Simulation summary

Within HSE06 on r2SCAN geometries, an O atom (bonded to 1 In and 2 Ga; 3.99 Å from the defect) at interstitial H (charge -1; as a hydroxyl; nearest metals Ga at 2.1 Å, Ga at 2.3 Å, In at 2.4 Å, Zn at 2.7 Å and Zn at 3.2 Å) in amorphous InGaZnO_x (In/Ga/Zn molar ratio 2/3/1) (remark: such values missed their lab check; a learned potential made the glass; the structure isn't a minimum in HSE06; metals trap two of the electrons, and in HSE06 such forms are almost never as stable as charge +1) is found to have a ¹⁷O quadrupolar coupling constant C_Q of 4.28 MHz.
Within DD-RSH-CAM, a substitutional Zr impurity at the Al site in Ga₃AlP₄ (space group P4̄3m) (atomically ordered alloy) (remark: this method missed its lab check) is found to have a q_max (stable charge states) of 1 e and a lowest stable defect charge state of -1 e.
Within DFT (PBEsol), RhAl (CsCl prototype), Σ5 (310)[001] symmetric tilt GB, Ag on Rh site (one segregated atom for every 0.84 nm² of boundary) (remark: not checked against measurements) is found to have an energy change on moving the solute from a substitutional site in bulk RhAl to the most stable segregation site of -1.37 eV.
Cr on Ge's site in zinc-blende GeSi (space group F-43m) (ordered model, charge -1, 3 unpaired electrons) was studied in HSE06 (partly with r2SCAN force constants) + T-matrix (remark: not checked against measurements; leaves out scattering by the defect's spin or reorientation; rough, as its electronic state depends on the k-points; the real, disordered material conducts heat much less well; rough, as an atom is too loosely held to be harmonic), where its lowest-lying phonon scattering resonance frequency, phase-shift derived, sharp or broad equals 0.56 THz.
Within RPBE on rescaled r2SCAN geometries, a free-standing (111) nanofilm (thickness 0.69 nm) of Al (space group Fm3̄m) (3 layers of atoms, upper face decorated with ordered chlorine adatoms (7.3 nm⁻²), J ∥ [101̄], T = 300 K) (remark: not checked against measurements; partly reconstructed from the ideal cut; the adsorbed atoms are so close that they probably repel and overlap) is found to have a ballistic conductance relative to the clean film along the same crystal direction of 1.13.
Within HSE06 ΔSCF on r2SCAN+rVV10 geometries, an F atom (bonded to 2 Zn of the surface) of reacted ClF3 (split into ClF2 (on O and Zn) and F (on Zn)) on fluorinated wurtzite ZnO(101̄0) slab, 11.9 F per nm² (coverage = 0.75/nm2) (remark: its lab check passed, but had no case like this; the surface is metastable, as it has a lower form; other products may be lower) is found to have a binding energy Eb of the fluorine 1s level with respect to the vacuum level of the surface without adsorbates (calibrated to one measured line) of 691.29 eV.
Vacancy-mediated In diffusion in NbC (space group Fm3̄m) (replacing carbon, with a carbon-site vacancy as its partner) was studied in optB86b-vdW on r2SCAN geometries (remark: the same calculation in r2SCAN missed its lab check), where its Ea for diffusion at constant cv equals 2.86 eV.
Within r2SCAN meta-GGA, Ti on the Co site at the CSL interface between Si-terminated CoSi₂(111) and N-terminated TaN(0001) in the WC structure (areal solute density 1/0.86 nm⁻², commensurate 7:12 surface cells, θ = 10.9°, ε(TaN) = -2.2%, -2.2%) (remark: not checked against measurements; an idealized interface, with no sites tried inside the TaN; a lower structure may exist; the clean interface may be only metastable; the conductor would break within itself first; the fracture surfaces are metastable) is found to have a free-surface segregation energy from its most stable form, off the lattice sites beside an empty Co site, in bulk CoSi2 (negative if bound) (solute on the TaN fracture surface) of -4.03 eV.
Within CCSD(T)//ωB97X-D3(BJ), the gas-phase protolysis SiF4 + (CH3)3CNH2 → SiF3NHC(CH3)3 + HF (remark: the same calculation in ωB97M-V missed its lab check on activation energies) is found to have an activation enthalpy ΔH‡ at 298 K for the singlet pathway from isolated reactants of 103.6 kJ mol⁻¹.
Within LC-ωPBE-D3(BJ)/SMD//B3LYP-D4, In-As bond oxidation in an aqueous medium with Br₂ as the oxidizing agent (InAs represented by an In(OH)₂(H₂O)-AsH₂ cluster) (reactants plus 3 explicit H2O, etchant conc. 1 M, multistep oxidative route) (remark: this method missed its lab check; the change with temperature is unreliable; rough, as its top isn't a saddle; the metal has fewer neighbors than in many solids, so may react far more easily than its film; the metal may hold too few waters; ωB97M-V's barriers on metals are below measured ones) is found to have a log10 of the pseudo-first-order Eyring rate constant per bond in s⁻¹ at 80 °C and 1 mol/L etchant of 10.8.
Within TASK on r2SCAN geometries, InAlP₂ in the P-4m2 structure with 12.5% Zn occupancy of the In sublattice (1.4×10²¹ cm⁻³) (neutral dopants arranged periodically in an ordered alloy, fixed undoped r2SCAN cell, without spin-orbit interaction) (remark: the same calculation in HSE06 missed its lab check; the band edge that is followed isn't the host's outermost in this method) is found to have a calculated band gap change of the undoped host at the same hole concentration in a jellium background of 0.064 eV.
An O atom (of a hydroxyl; neighbours Zn at 2.01 Å (which has 4 O), In at 2.21 Å (6 O), In at 2.22 Å (6 O); H at 0.984 Å; 0.98 Å from the defect) at interstitial H (charge +1; as a hydroxyl; nearest metals Zn at 2.4 Å, Ga at 2.5 Å, In at 2.7 Å, In at 2.7 Å and In at 3.0 Å) in amorphous InGaZnO_x (In/Ga/Zn molar ratio 5/1/6) (1 eV line broadening, absolute energy scale set by the measured peak of ZnO) was studied in r2SCAN with a full core hole (remark: not checked against measurements; a learned potential made the glass; includes a lasting rearrangement of the glass), where its X-ray absorption cross section at the single peak of the oxygen K edge equals 1.45 Mb.
A Ga atom (neighbours O at 1.80, 1.87, 1.89 and 1.89 Å; nearest metal Zn at 2.96 Å; 3.85 Å from the defect) at interstitial H (charge +1; as a hydroxyl; nearest metals Zn at 2.4 Å, Zn at 2.5 Å, Ga at 2.6 Å, Zn at 2.7 Å and Ga at 3.4 Å) in amorphous GaZnO_x (Ga/Zn = 1/2) was studied in LAK on r2SCAN geometries (remark: such values missed their lab check; a learned potential made the glass; includes a lasting rearrangement of the glass), where its gallium-71 quadrupolar coupling C_Q equals -11.9 MHz and its asymmetry parameter η of the electric field gradient tensor equals 0.87.
adsorbed Nb cluster of size n = 4 on Ir(111) (lowest-lying isomer found, unreacted with the support) was studied in DFT (PBEsol) (remark: the same calculation in r2SCAN+rVV10 missed its lab check), where its island binding energy per atom with respect to well-separated adatoms (> 0 if bound) equals -0.30 eV, its ΔE for detaching one adatom to infinite separation on the surface equals -0.30 eV, its formation energy per atom relative to the bulk metal equals 0.22 eV and its fragmentation energy into adsorbed clusters of 2 and 2 atoms equals -0.21 eV.
Within HISS, a substitutional Sb impurity at the Hf site in hafnon (HfSiO₄) (total magnetic moment 1 μB for q = 0 and 0 μB for q = -1) (remark: one charge is never the lowest (negative U); such values missed their lab check) is found to have a photon energy of vertical emission on electron capture at charge 0, if radiative of 3.08 eV, a vertical electron photoionization energy of the defect in charge state -1 of 5.70 eV, a vertical photoluminescence energy for hole capture at charge -1 of 2.51 eV and a Franck-Condon photoionization energy for hole release from charge 0 of 5.13 eV.
the aqueous conversion of [In(CH2N5)2(OH)(H2O)3] (octahedral, singlet, ligand bound by 2 ring N) to [In(CH2N5)(CH3N5)(OH)2(H2O)2] (octahedral, singlet, ligand bound by 2 ring N, protonated at ring N) (balanced by liquid water; ligand, in any protonation state: 5-aminotetrazolate) was studied in ωB97M-V/SMD//B3LYP-D4 with 12 explicit outer waters and a learned potential's vibrations (remark: not checked against measurements; unsure by about 10 kJ/mol), where its Gibbs energy change under standard-state conditions at 25 °C equals 10.0 kJ mol⁻¹.
An ordered monolayer of the alkene C8H8 (Ge-H* + R-CH=CH2 → Ge-CH2CH2R*, R = phenyl) on Ge(111):H (1 H per topmost Ge) (3.61 × 10¹⁴ molecules/cm², 2 per cell) was studied in rev-vdW-DF2 (remark: this kind of calculation missed its lab check; such tilts were far too large), where its average chain tilt angle with respect to the surface normal equals 17 deg.
Within r2SCAN+rVV10, the reaction Na-O + H2 → Na-H + H-O of one molecule with one Na-O bond in amorphous Na₂Si₂O₅ network (at one 2.41 Å bond picked for a low transition state, with the attacked Na bonded to 4 O, and the leaving O to 1 Si and 4 Na at angles of 76°, 89°, 112° and 137° to the bond, with the molecule beside it, before it reacts) (remark: a learned potential made the glass) is found to have a Bader atomic charge Q of the attacked sodium centre of 0.88 e, a QTAIM charge of the leaving O atom of -1.63 e, a q_Bader(attacking H of the molecule) of 0.00 e and a partial charge (Bader) on the transferred H of -0.03 e.
the reaction Ru(EtCp)2* → Ru(cyclo[C(CHCH3)CHCHCHCH])(EtCp)* + H* on Ru(0001) precovered with 3.8 CO per nm² (slab area 1.59 × 10⁻¹⁴ cm² per cell) was studied in RPBE//rev-vdW-DF2 (remark: any barrier to entering the layer is left out), where its transition-state energy referenced to the vapor-phase reactant equals 1.36 eV.
Within rev-vdW-DF2//r2SCAN+rVV10, the removal of one surface atom as Cu(g) on Cu(100) surface carrying 1.0 adsorbed fluorine atoms per nm², with no termination before adsorption (periodic surface cell, 1.01 nm² in area) (remark: not checked against measurements; an upper bound) is found to have a ΔE_removal at the most favorable site found, with any ligands drawn from the surface of 3.93 eV.
MoCl4 adsorbed on Si-terminated tetragonal MoSi2(112) precovered with 8.1 Cl per nm² (1.24 nm² cell) was studied in r2SCAN+rVV10//rev-vdW-DF2 (remark: the same calculation in rev-vdW-DF2 missed its lab check on clean surfaces; the surface itself rearranges; it may split as it lands; the layer has a lower arrangement that the search missed; may include a further rebuilding of the surface; it binds differently on the clean surface), where its shift in adsorption energy vs. the clean surface (positive if weaker) equals 2.29 eV.
Interstitial Cu in zinc-blende GaSb (space group F-43m) (charge +1, no free-carrier scattering) was studied in PBEsol (partly with r2SCAN force constants) + T-matrix and Boltzmann transport (remark: the same calculation in r2SCAN missed its lab check on dopants that give free carriers; the defect's scattering is probably a little low; the host's gap nearly or wholly closes in this functional), where its κph (T = 300 K, n_def = 1 × 10¹⁷ cm⁻³) equals 29.9 W/m-K, its lattice component of the thermal conductivity at 300 K with 1 × 10¹⁸ defects per cm³ equals 29.6 W/m-K, its lattice heat conductivity for 1 × 10¹⁹ defects per cubic centimeter at 300 K equals 27.4 W/m-K, its κph (T = 300 K, N_def = 1 × 10²⁰ cm⁻³) equals 18.8 W/m-K and its lattice thermal conductivity (LTC) with 1 × 10^21 defects/cm^3 at T = 300 K equals 8.88 W/m-K.
gaseous Si(NMe2)3(NEtMe) (name: tris(dimethylamino)(ethylmethylamino)silane) was studied in G0W0@ωB97X-D3(BJ)//ωB97X-D3(BJ), where its ionization energy of occupied level 1, counted from the highest, degenerate levels grouped equals 8.0 eV, its ionization energy of occupied level 2, counted from the highest, degenerate levels grouped equals 8.4 eV, its ionization energy of occupied level 3, counted from the highest, degenerate levels grouped equals 8.6 eV, its ionization energy of occupied level 4, counted from the highest, degenerate levels grouped equals 11.7 eV, its ionization energy of occupied level 5, counted from the highest, degenerate levels grouped equals 12.0 eV and its ionization energy of occupied level 6, counted from the highest, degenerate levels grouped equals 12.2 eV.
A Ga atom (bonded to 4 O; 3.37 Å from the defect) at an O vacancy holding one H (charge +1; as H on metal; the missing O was bonded to 2 In and 1 Ga; nearest metals Ga at 1.8 Å, In at 2.1 Å, In at 2.6 Å, In at 3.2 Å and In at 3.7 Å) in amorphous InGaZnO_x (In/Ga/Zn molar ratio 3/1/1) was studied in r2SCAN meta-GGA (remark: such values missed their lab check; a learned potential made the glass), where its gallium-71 quadrupolar coupling C_Q equals -15.9 MHz and its asymmetry parameter η of the electric field gradient tensor equals 0.80.